Computed values

compound	space group	functional	E_form [eV per atom]
RaBa2O2Te	#71	DFT-r2SCAN	-2.50